orthorhombic NdPd2Si (Pnma, No. 62) by r2SCAN meta-GGA -> ρ (I ∥ a) at room temperature 82 μΩ·cm, resistivity ρ_b at room temperature 75 μΩ·cm, resistivity ρ_c at room temperature 180 μΩ·cm